DFT results

Task: estimate the r²SCAN result for NbGe3 (Cmcm, No. 63).
Answer: formation energy per atom 0.0 eV atom⁻¹

Q: What does r²SCAN give for Hf6Nb2Mn11 (P-6m2)?
A: The formation energy per atom is -0.1 eV atom⁻¹.

Q: What does r2SCAN+rVV10 give for Bi2IrO5 (P2_1/c, No. 14)?
A: The formation energy per atom is -1.1 eV atom⁻¹.

Q: What does r²SCAN give for a (10-10)-oriented Pr3Lu3CrSbTe surface (P-62m, No. 189)?
A: The surface formation energy is 0.9 J m⁻².

Q: What does r²SCAN give for CrRuO4 (P21/c)?
A: The crystallographic density D_x is 5.92 g cm⁻³, the energy relative to competing phases is 13 meV per atom, the cohesive energy is 5.21 eV atom⁻¹ and the density of states at the Fermi level is 0.20 per eV per atom.

Task: estimate the r²SCAN result for SrTiTeO5 (P-1, No. 2).
Answer: calculated electronic band gap 1.5 eV

Task: estimate the r²SCAN result for LiCr3N4 (P6_3/mmc, No. 194).
Answer: net magnetic moment μ 0.0 μ_B/atom

Task: estimate the r2SCAN+DMFT at 600 K with a fixed double counting, paramagnetic result for ZrNb5C6 (C2/m).
Answer: DMFT bandgap E_g in the PM phase 0.0 eV, DMFT mass enhancement 1/Z 1.05, DMFT Sommerfeld coefficient per mole of formula units 10.3 mJ/(mol K²), largest instantaneous local magnetic moment along one axis from DMFT 1.64 μB and largest long-lived local moment of the paramagnet along a single axis from dynamical mean-field theory 0.05 μB

Q: What does r²SCAN give for ScSnNbO6 (Pbca, No. 61)?
A: The net magnetic moment μ is 0.0 μ_B/atom.

Q: What does r²SCAN give for LiSr2IO6 (Fm-3m, No. 225)?
A: The bulk modulus B_0 is 98 GPa.

Q: What does r²SCAN give for GdZrO4 (P-1)?
A: The formation energy per atom is -3.4 eV atom⁻¹.

Task: estimate the HSE06 result for Pb2SnO4 (Pbam, No. 55).
Answer: calculated E_g^dir 3.20 eV